Simulation summary

r2SCAN + Landauer transport run on Σ55 (756)[11-2] symmetric tilt grain boundary in fcc Al (remark: this method missed its lab check) finished: areal resistance = 0.320 fΩ m², mean electron reflection probability = 30.8 %, areal Landauer conductance = 0.9652 ×10¹⁵ S/m²
PBEsol + Landauer transport run on Σ41 (540)[001] symmetric tilt grain boundary in fcc Ir (remark: the same calculation in r2SCAN missed its lab check) finished: areal resistance = 0.307 fΩ m², mean electron reflection probability = 38.5 %, areal Landauer conductance = 1.255 ×10¹⁵ S/m²
PBEsol + Landauer transport run on the Ti-terminated rock-salt TiN(111) / hcp Ru(0001) junction, listed from the bottom up, matched at 7:9 surface cells, strained by up to 1.2%, each crystal's close-packed rows turned from the last one's by 19° (remark: the same calculation in r2SCAN missed its lab check on sharp joins of pure metals; an idealized interface) finished: areal resistance = 0.966 fΩ m², average electron backscattering probability at the interface for incidence from the lower TiN = 54.1 %, average electron reflection coefficient, incident from the top Ru = 64.3 %, areal Landauer conductance = 0.6124 ×10¹⁵ S/m²
LAK + Landauer transport run on asymmetric 46.4° grain boundary (12 -11 5)/(16 -3 -5) (Σ29) in L12 Al3Sc (remark: the same calculation in r2SCAN missed its lab check on pure metals' clean boundaries) finished: areal resistance = 1.86 fΩ m², mean electron reflection probability for incidence from the (12 1̄1 5) grain = 51.0 %, mean electron reflection probability for incidence from the (16 3̄ 5̄) grain = 52.1 %, areal Landauer conductance = 0.2773 ×10¹⁵ S/m²
PBEsol + Landauer transport run on the asymmetric 43.2° grain boundary (5 -8 4)/(-10 -2 1) (Σ35) in fcc Cu (remark: the same calculation in r2SCAN missed its lab check; a form of nearly equal energy has another resistance) finished: areal resistance = 0.178 fΩ m², mean electron reflection probability for incidence from the (5 8̄ 4) grain = 16.6 %, mean electron reflection probability for incidence from the (1̄0 2̄ 1) grain = 16.9 %, areal Landauer conductance = 0.9410 ×10¹⁵ S/m²
PBEsol + Landauer transport run on the Σ9 (111)/(-1-15)[1-10] asymmetric tilt grain boundary in bcc Ta (remark: the same calculation in r2SCAN missed its lab check; may depend on the cell's size) finished: areal resistance = 1.01 fΩ m², mean electron reflection probability for incidence from the (111) grain = 64.0 %, mean electron reflection probability for incidence from the (1̄1̄5) grain = 64.9 %, areal Landauer conductance = 0.6355 ×10¹⁵ S/m²
PBEsol + Landauer transport run on W-W contact between bcc (110) faces with interfacial H at 7 at/nm², stack order bottom → top, close-packed rows ∥ (remark: the same calculation in r2SCAN missed its lab check on sharp joins of pure metals; an idealized interface) finished: areal resistance = 0.412 fΩ m², mean electron reflection probability = 26.8 %, areal Landauer conductance = 0.6511 ×10¹⁵ S/m²
PBEsol + SOC + Landauer transport run on the Σ5 (430)/(100)[001] asymmetric tilt grain boundary in fcc Au (remark: the same calculation in r2SCAN missed its lab check) finished: areal resistance = 0.322 fΩ m², mean electron reflection probability for incidence from the (430) grain = 23.4 %, mean electron reflection probability for incidence from the (100) grain = 20.7 %, areal Landauer conductance = 0.6852 ×10¹⁵ S/m²
PBEsol + Landauer transport run on [12̄10] symmetric tilt grain boundary with boundary plane (101̄7) in hcp Ru (remark: the same calculation in r2SCAN missed its lab check) finished: areal resistance = 0.689 fΩ m², mean electron reflection probability = 54.2 %, areal Landauer conductance = 0.7863 ×10¹⁵ S/m²
r2SCAN + Landauer transport run on asymmetric 33.6° grain boundary (-2 -13 5)/(-3 -3 2) (Σ33) in fcc Rh (remark: this method missed its lab check) finished: areal resistance = 0.474 fΩ m², mean electron reflection probability for incidence from the (2̄ 1̄3 5) grain = 53.5 %, mean electron reflection probability for incidence from the (3̄ 3̄ 2) grain = 50.6 %, areal Landauer conductance = 1.099 ×10¹⁵ S/m²
LAK + Landauer transport run on stacking fault on (0 0 1) with displacement vector 1/4[1 1 0] in C54 TiSi2, axes chosen with a < b < c (remark: the same calculation in r2SCAN missed its lab check on pure metals' clean boundaries) finished: areal resistance = 0.908 fΩ m², mean electron reflection probability = 32.8 %, areal Landauer conductance = 0.3617 ×10¹⁵ S/m²
LAK + Landauer transport run on Σ51 (117)[1-10] symmetric tilt grain boundary in rock-salt HfN (remark: the same calculation in r2SCAN missed its lab check on pure metals' clean boundaries) finished: areal resistance = 3.00 fΩ m², mean electron reflection probability = 76.4 %, areal Landauer conductance = 0.2550 ×10¹⁵ S/m²
PBEsol + Landauer transport run on Σ3 (110)/(114) asymmetric tilt boundary about [11̄0] in CsCl-type NiAl (remark: the same calculation in r2SCAN missed its lab check on pure metals' clean boundaries) finished: areal resistance = 0.704 fΩ m², mean electron reflection probability for incidence from the (110) grain = 42.6 %, mean electron reflection probability for incidence from the (114) grain = 41.1 %, areal Landauer conductance = 0.5935 ×10¹⁵ S/m²
r2SCAN + Landauer transport run on Σ43 (556)[1-10] symmetric tilt grain boundary in bcc Mo (remark: this method missed its lab check; may not be converged) finished: areal resistance = 0.703 fΩ m², mean electron reflection probability = 45.9 %, areal Landauer conductance = 0.6538 ×10¹⁵ S/m²
LAK + Landauer transport run on Σ11 (441)/(-2-25)[1-10] asymmetric tilt grain boundary in CsCl-type IrAl (remark: the same calculation in r2SCAN missed its lab check on pure metals' clean boundaries; may not be converged) finished: areal resistance = 14.7 fΩ m², mean electron reflection probability for incidence from the (441) grain = 80.5 %, mean electron reflection probability for incidence from the (2̄2̄5) grain = 80.6 %, areal Landauer conductance = 0.05492 ×10¹⁵ S/m²
LAK + Landauer transport run on the asymmetric 43.2° grain boundary (5 -8 4)/(-10 -2 1) (Σ35) in CsCl-type RuAl (remark: the same calculation in r2SCAN missed its lab check on pure metals' clean boundaries; a form of nearly equal energy has another resistance) finished: areal resistance = 1.60 fΩ m², mean electron reflection probability for incidence from the (5 8̄ 4) grain = 69.1 %, mean electron reflection probability for incidence from the (1̄0 2̄ 1) grain = 66.8 %, areal Landauer conductance = 0.4251 ×10¹⁵ S/m²
LAK + Landauer transport run on the hcp Ru(0001) / R-3m CaSi2(11-20) junction, listed from the bottom up, matched at 32:3 surface cells, strained by up to 1.1%, each crystal's close-packed rows turned from the last one's by 16° (remark: the same calculation in r2SCAN missed its lab check on sharp joins of pure metals; an idealized interface; sensitive to the cell, as the crystal has few channels; a lower structure may exist) finished: areal resistance = 5.48 fΩ m², average probability that an electron coming from the lower Ru is reflected = 93.2 %, mean backscattering probability for electrons from the upper CaSi₂ = 32.1 %, areal Landauer conductance = 0.1143 ×10¹⁵ S/m²
PBEsol + Landauer transport run on symmetric tilt grain boundary (116)[11̄0] of C11b-type MoSi₂ (remark: the same calculation in r2SCAN missed its lab check on pure metals' clean boundaries; sensitive to the cell, as the crystal has few channels) finished: areal resistance = 4.14 fΩ m², mean electron reflection probability = 39.0 %, areal Landauer conductance = 0.09407 ×10¹⁵ S/m²
LAK + Landauer transport run on Al-terminated θ-CuAl2(110) / about 5 Å of melt-quenched TiN / Al-terminated θ-CuAl2(110) junction, minimum-energy sample out of 3 small ones, bottom layer first, close-packed directions ∥ (remark: the same calculation in r2SCAN missed its lab check on sharp joins of pure metals; a learned potential made the glass; the film has reacted with the leads; may not be converged) finished: areal resistance = 3.87 fΩ m², mean electron reflection probability = 77.2 %, areal Landauer conductance = 0.1996 ×10¹⁵ S/m²
PBEsol + Landauer transport run on asymmetric 44.4° grain boundary (1 -11 5)/(-1 -1 1) (Σ21) in fluorite PtAl2 (remark: the same calculation in r2SCAN missed its lab check on pure metals' clean boundaries) finished: areal resistance = 0.968 fΩ m², mean electron reflection probability for incidence from the (1 1̄1 5) grain = 46.9 %, mean electron reflection probability for incidence from the (1̄ 1̄ 1) grain = 47.5 %, areal Landauer conductance = 0.4878 ×10¹⁵ S/m²
PBEsol + Landauer transport run on fcc Ir(111) / 4 atomic planes of CsCl-type NiAl(110) / fcc Ir(111) junction, listed from the bottom up, matched at 13:7:13 surface cells, strained by up to 1.8%, close-packed rows parallel, the two leads twinned (remark: the same calculation in r2SCAN missed its lab check on sharp joins of pure metals; an idealized interface) finished: areal resistance = 1.29 fΩ m², mean electron reflection probability = 71.3 %, areal Landauer conductance = 0.5509 ×10¹⁵ S/m²
LAK + Landauer transport run on Al-terminated θ-CuAl2(110) / 4 atomic planes of bcc Mo(110) / Al-terminated θ-CuAl2(110) junction, stack listed bottom to top, 5:15:5 surface unit cells, maximum strain 3.6%, twist between close-packed rows of successive crystals 2° then 2° (remark: the same calculation in r2SCAN missed its lab check on sharp joins of pure metals; an idealized interface; may not be converged) finished: areal resistance = 1.93 fΩ m², mean electron reflection probability = 62.5 %, areal Landauer conductance = 0.3234 ×10¹⁵ S/m²
r2SCAN + Landauer transport run on Σ19 (331)[1-10] symmetric tilt grain boundary in fluorite CoSi2 (remark: this method missed its lab check on pure metals' clean boundaries) finished: areal resistance = 1.14 fΩ m², mean electron reflection probability = 47.8 %, areal Landauer conductance = 0.4205 ×10¹⁵ S/m²
PBEsol + SOC + Landauer transport run on W/TiN/W trilayer of bcc W(110) and N-terminated rock-salt TiN(111), 7 atomic planes thick, bottom-up layer order, 10:9:10 surface-cell ratio, up to 1.3% applied strain, close-packed rows parallel (remark: the same calculation in r2SCAN missed its lab check on sharp joins of pure metals; an idealized interface) finished: areal resistance = 3.01 fΩ m², mean electron reflection probability = 69.3 %, areal Landauer conductance = 0.2303 ×10¹⁵ S/m²
PBEsol + SOC + Landauer transport run on TaSi₂/F/TaSi₂ stack ((0001)-oriented C40 leads, 6.7 F atoms/nm²), stack order bottom → top, close-packed rows ∥ (remark: the same calculation in r2SCAN missed its lab check on sharp joins of pure metals; an idealized interface) finished: areal resistance = 5.36 fΩ m², mean electron reflection probability = 64.6 %, areal Landauer conductance = 0.1205 ×10¹⁵ S/m²
LAK + Landauer transport run on asymmetric 48.2° grain boundary (5 -7 1)/(-1 -1 1) (Σ15) in fluorite NiSi2 (remark: the same calculation in r2SCAN missed its lab check on pure metals' clean boundaries; a form of nearly equal energy has another resistance) finished: areal resistance = 4.48 fΩ m², mean electron reflection probability for incidence from the (5 7̄ 1) grain = 70.0 %, mean electron reflection probability for incidence from the (1̄ 1̄ 1) grain = 71.4 %, areal Landauer conductance = 0.1577 ×10¹⁵ S/m²
LAK + Landauer transport run on pair of C11b WSi₂(110) leads with 7.1 × 10¹⁴ atoms cm⁻² of O between them, stack order bottom → top, close-packed rows ∥ (remark: the same calculation in r2SCAN missed its lab check on sharp joins of pure metals; an idealized interface; sensitive to the cell, as the crystal has few channels; a lower structure may exist) finished: areal resistance = 12.1 fΩ m², mean electron reflection probability = 61.1 %, areal Landauer conductance = 0.05026 ×10¹⁵ S/m²
LDA + Landauer transport run on the B20 CoSi(001) / 7.8 C atoms per nm² / B20 CoSi(001) junction, listed from the bottom up, close-packed rows parallel (remark: the same calculation in r2SCAN missed its lab check on sharp joins of pure metals; an idealized interface; sensitive to the cell, as the crystal has few channels; its magnetic state is unsure; a lower structure may exist) finished: areal resistance = 41.0 fΩ m², mean electron reflection probability = 76.2 %, areal Landauer conductance = 0.01860 ×10¹⁵ S/m²
PBEsol + Landauer transport run on Σ3 (441)/(225) asymmetric tilt boundary about [11̄0] in CsCl-type RhAl (remark: the same calculation in r2SCAN missed its lab check on pure metals' clean boundaries) finished: areal resistance = 3.81 fΩ m², mean electron reflection probability for incidence from the (441) grain = 61.7 %, mean electron reflection probability for incidence from the (225) grain = 63.0 %, areal Landauer conductance = 0.1638 ×10¹⁵ S/m²
PBEsol + Landauer transport run on [11̄00] symmetric tilt grain boundary with boundary plane (112̄3) in hcp Re (remark: the same calculation in r2SCAN missed its lab check) finished: areal resistance = 0.836 fΩ m², mean electron reflection probability = 52.6 %, areal Landauer conductance = 0.6293 ×10¹⁵ S/m²
PBEsol + Landauer transport run on (224̄3) twin GB in MoP (WC prototype) (remark: the same calculation in r2SCAN missed its lab check on pure metals' clean boundaries) finished: areal resistance = 2.21 fΩ m², mean electron reflection probability = 60.5 %, areal Landauer conductance = 0.2738 ×10¹⁵ S/m²
LAK + Landauer transport run on the L12 Al3Sc(111) / 2 atomic planes of rock-salt TiN(001) / L12 Al3Sc(111) junction, listed from the bottom up, matched at 3:10:3 surface cells, strained by up to 2.3%, close-packed rows parallel, the two leads aligned (remark: the same calculation in r2SCAN missed its lab check on sharp joins of pure metals; an idealized interface) finished: areal resistance = 3.62 fΩ m², mean electron reflection probability = 66.2 %, areal Landauer conductance = 0.1830 ×10¹⁵ S/m²